Simulation summary

| Compound | Theory | Remark | Result |
|---|---|---|---|
| SrO$_{2}$(001) covered by K$_{2}$Se(110) | r2SCAN+rVV10 | - | ideal work of separation (W$_{sep}$) 0.35 J/m2; smallest cross-interface atomic separation 2.63 Å; interfacial dipole energy -0.11 eV |
| ScCu/H-terminated diamond(110) stack | r2SCAN | - | interfacial energy 0.46 J/m2 |
| Pd(111)/KNdS$_{2}$(0001) Schottky contact | r2SCAN+rVV10 with HSE06 band edges | this method failed a lab check: a barrier's change between two metals on one substrate; 4f levels left out | electron injection barrier 2.76 eV; hole injection barrier 0.31 eV |
| CoAl(110)–CoSi$_{2}$(111) interface | r2SCAN+rVV10 | - | separation work 3.56 J/m2; work of adhesion (lesser of the work of separation and twice the metal surface energy) 3.56 J/m2; equilibrium wetting angle θ$_{eq}$ 71 degrees; interfacial distance 1.84 Å |